Calculated properties

Formula & System & Method & Remark & in-plane optical dielectric constant (perpendicular to c) & ε$_∞$ parallel to c \\
\hline
wurtzite AlN with Ti on 4.17% of the cation sites and C on 4.17% of the anion sites & stress-free, one quasi-random Al46Ti2C2N46 cell & DFT-HSE06 & the same calculation in r2SCAN+rVV10 missed its lab check & 4.32 & 4.64 \\